Simulation summary

With AM05, we obtain for Cu2Fe2Co2Sn3Ge [Pmm2] a net moment of 0.24 μB per atom.
Calculations on the Hf6In2N(0001) surface [P-3m1] (10.2 Å thick film) with HSE06 yield a work function of 4.31 eV.